{"formula": "antipolar Pbca ZrO2 (100) slab in vacuum (6 cation layers)", "case": "top and bottom surfaces each with 1 × (3 O removed, 2 N put in their place) per 27 Å² in-plane cell, indices in the 10.1 × 5.3 × 5.1 Å basis", "xc": "r²SCAN+rVV10", "remark": "not checked against measurements", "surface stress component parallel to the 5.08 Å lattice vector (positive = tensile) [N/m]": -5.46, "transverse surface stress (90° to the 5.08 Å cell axis, tensile > 0) [N/m]": -4.28, "abs. shear surface stress (along the 5.08 Å cell axis) [N/m]": 2.94}